Computed values

[MACE-MPA-0 (machine-learned potential)] rhombohedral CoPtCu12 (R-3) (remark: not the ground state): c44 = 44.08 GPa, Γ-point frequency of the computational cell's topmost phonon branch = 234.7 cm^-1, mixing energy relative to PtCu6 and CoCu6 in the R-3 structure = 3.242 meV/atom, VRH Poisson's ratio = 0.340, longitudinal acoustic velocity (polycrystalline average) = 4.610 km/s, transverse elastic wave velocity in the polycrystal = 2.270 km/s